Computed values

We ran PBE+D3(BJ) on an atomically thin sheet of S3W (P4/ncc, no. 130) (layer count 2) and found that its cleavage energy is 0.4 J/m2.